{"formula": "O vacancy near the interface of amorphous Al2O3 on bixbyite In2O3(001)", "case": "0.0 Å into the amorphous Al2O3 from interface 2, total charge +1, reaction: H in the O vacancy → the vacancy + H on a nearby anion", "xc": "HSE06 hybrid DFT", "remark": "one path at one site in one model; the products have a lower arrangement; not checked against measurements", "back-reaction barrier, Eb,rev [eV]": 1.06, "reaction energy [eV]": 0.83}
{"formula": "a Ge dangling bond (backed by three Ge) near the interface of HfO2 on Ge(001)", "case": "0.7 Å into the Ge from interface 2, the lower (001) face of Ge against HfO2, total charge 0, reaction: Ge• + H2 → Ge-H + H", "xc": "r2SCAN meta-GGA", "remark": "one path at one site in one model; the released atom ends up bonded, not free; an end point may not be fully relaxed; more than one step, with one saddle converged; the path dips below its end; not checked against measurements", "back-reaction barrier, Eb,rev [eV]": 0.57}